At the LDA level, HfZrPd4 (Cmmm) (remark: doubtful: it includes the strain energy of another functional's geometry) shows an E$_{mix}$ (ref. HfPd$_{2}$ and ZrPd$_{2}$, both I4/mmm) of 0.095 meV per atom.